Computed values

| crystal | symmetry | system | functional | result |
|---|---|---|---|---|
| GaAlN₂ | C222 | Hg_Al defect, biaxially strained by -0.5% in the (110) plane ({100} in cubic notation), substituted fraction 1/8 | DFT (PBE) | M_tot per cell 0.920 Bohr magnetons; max. atomic spin moment m_s 0.104 Bohr magnetons |
| Al₂GaP₂As | Imm2 | (010) surface plane, 17.6 Å thick film | PBEsol+D3(BJ) | EA 4.46 eV |